Calculated properties

| compound | symmetry | system | functional | result |
|---|---|---|---|---|
| monoclinic Tl2ZrCl4IBr | Cm | +4.5% equibiaxial strain in (001) | r2SCAN | energy relative to the unstrained cell 8.616 meV/atom; mean in-plane stress, positive in tension 0.834 GPa |
| Si7C | Pmm2 | +1.2% uniaxial strain along [010] | PET-MAD-S 1.6 (machine-learned potential) | energy relative to the unstrained cell 1.270 meV/atom; uniaxial stress, positive in tension 2.065 GPa |
| ZrNi2P2 | I4/mmm | +1% biaxial strain in the (100) plane, other dimensions held | CHGNet 0.3.0 (machine-learned potential) | energy relative to the unstrained cell 2.695 meV/atom; mean in-plane stress, positive in tension 3.092 GPa |
| chalcopyrite magnesium silicon arsenide | - | -3% equibiaxial strain in (001) | LDA | energy relative to the unstrained cell 9.429 meV/atom; mean in-plane stress, positive in tension -2.266 GPa |